Computed values

Q: What does HSEsol give for a tantalum-for-vanadium substitution in A-site-ordered perovskite V₄Pd₃CaO₁₂ (1 in 8)?
A: The total spin magnetic moment of the cell is 8 μB and the largest atomic spin magnetic moment is 1.461 μB.

Task: estimate the r2SCAN result for the neutral lanthanum vacancy in ZnNiLa₂O₆ (No. 12) (40-atom cell) (remark: doubtful).
Answer: total spin magnetic moment of the cell 3 μB

Q: What does PBEsol give for the neutral chlorine vacancy in CsClF₂ (No. 58) (32-atom cell)?
A: The total spin magnetic moment of the cell is 1 μB and the largest atomic spin magnetic moment is 0.216 μB.

Q: What does HSE06 give for Ta substituting for Po in Cs2PoI6 (Fm-3m) (1 in 4)?
A: The total spin magnetic moment of the cell is 1 μB and the largest atomic spin magnetic moment is 0.747 μB.

Q: What does PBEsol give for F substituting for O in TbOCl (P4/nmm) (1 in 8)?
A: The total spin magnetic moment of the cell is 47 μB and the largest atomic spin magnetic moment is 5.730 μB.

Task: estimate the r2SCAN+D3(BJ) result for a bismuth-for-palladium substitution (site 2 of 2) in Pd₃CaBa₂O₆ (No. 69) (1 in 6).
Answer: total spin magnetic moment of the cell 1 μB and largest atomic spin magnetic moment 0.132 μB

Q: What does PBEsol give for the neutral actinium vacancy in MnAc₂O₂Se₂ (No. 2) (28-atom cell)?
A: The total spin magnetic moment of the cell is 1 μB and the largest atomic spin magnetic moment is 3.800 μB.

Q: What does PBEsol give for the neutral iodine vacancy (site 2 of 2) in TlScK₂I₆ (No. 146) (30-atom cell)?
A: The total spin magnetic moment of the cell is 1 μB and the largest atomic spin magnetic moment is 0.341 μB.

Task: estimate the PBEsol result for an antimony-for-tellurium substitution in Li₂K₂SeTe (No. 99) (1 in 4) (remark: doubtful).
Answer: total spin magnetic moment of the cell 0.333 μB and largest atomic spin magnetic moment 0.120 μB

Task: estimate the LDA result for As substituting for Se (site 2 of 2) in W3Se2Te4 (P3m1) (1 in 8) (remark: doubtful: the moment doesn't fit the electron count, so bands are partly filled on this k-mesh).
Answer: total spin magnetic moment of the cell 0.500 μB and largest atomic spin magnetic moment 0.101 μB

Task: estimate the r2SCAN result for the neutral nitrogen vacancy (site 7 of 8) in SnGeSi₄N₈ (No. 6) (28-atom cell).
Answer: total spin magnetic moment of the cell 0.999 μB and largest atomic spin magnetic moment 0.194 μB

Task: estimate the PBEsol result for an antimony-for-cadmium substitution in stannite CdCu₂GeSe₄ (No. 121) (1 in 5) (remark: doubtful: the moment doesn't fit the electron count, so bands are partly filled on this k-mesh).
Answer: total spin magnetic moment of the cell 0.880 μB and largest atomic spin magnetic moment 0.151 μB

Task: estimate the PBEsol result for an iron-for-rhodium substitution (site 2 of 2) in RhSi₃As₂ (No. 1) (1 in 6) (remark: doubtful).
Answer: total spin magnetic moment of the cell 0.318 μB and largest atomic spin magnetic moment 0.157 μB

Q: What does LDA give for the neutral sodium vacancy in NaHF₂ (No. 58) (32-atom cell)?
A: The total spin magnetic moment of the cell is 1 μB and the largest atomic spin magnetic moment is 0.134 μB.

Q: What does HSE06 give for Ga substituting for Ti (site 2 of 2) in Sr4Ti3O10 (I4/mmm) (16.7% Ga) (remark: doubtful: the k-mesh, or the interpolation on it, may be too coarse)?
A: The total spin magnetic moment of the cell is 1 μB.

Q: What does PBEsol give for an iridium-for-platinum substitution in AgPtO₂ (No. 12) (1 in 6) (remark: doubtful)?
A: The total spin magnetic moment of the cell is 0.257 μB and the largest atomic spin magnetic moment is 0.091 μB.